First-principles data

| crystal | space group | theory | abs(CQ) for Mn [MHz] | max. NQR freq. (Mn) [MHz] |
|---|---|---|---|---|
| Mg4MnSe5 | No. 82 | r2SCAN+rVV10 | 0.221 | 0.066 |